Compound & Space group & System & Functional & γ_surf [J m-2] \\
\hline
Y2ScAlN4 & R-3m, No. 166 & (11-20) face, 4.9 Å thick layer & SevenNet-0 (machine-learned potential) & 2.1 \\